We ran HSE06 on BaCr₂(P₂O₇)₂ (P1̄) and found that its electronic dielectric constant is 2.81, its index of refraction is 1.68, its birefringence is 0.033, its sub-gap reflectivity R is 0.064 and its optical polarizability is 24.9 Å³ per formula unit.

When Nd₄O₄Se₃ (Amm2) is calculated with r2SCAN, the n_a is 3.389, the index of refraction for b-polarized light is 2.342 and the refractive index n_c (E ∥ c) is 2.217.

We ran r²SCAN+U on K2MnF5·H2O (P21/m) and found that its per-axis rms displacement of K atoms from equilibrium at 298 K is 0.159 Å, its per-axis rms displacement of Mn atoms from equilibrium at 298 K is 0.116 Å, its per-axis rms displacement of O atoms from equilibrium at 298 K is 0.180 Å, its per-axis rms displacement of H atoms from equilibrium at 298 K is 0.201 Å and its per-axis rms displacement of F atoms from equilibrium at 298 K is 0.174 Å.

When CaIr(BO₃)₂ (R3̄) is calculated with r2SCAN, the heat capacity per unit mass at constant volume and 298 K is 0.447 kJ/(kg K).